First-principles data

PBE+D3 gives Sn6C5 (C2/m) (strained +4.5% in shear between [010] and [001]) a density of states N(E) averaged over approximately EF ± 0.4 eV of 0.306 states/eV per atom, a strain energy of 5.903 meV per atom and a shear stress of 2.675 GPa.

PBE predicts that Pd3Bi2Se2 (C2/m) (+3% biaxial strain in the (010) plane) has a density of states N(E) averaged over approximately EF ± 0.4 eV of 0.325 states/eV per atom, a strain energy of 9.074 meV per atom and a mean in-plane normal stress in the tension-positive convention of 2.082 GPa.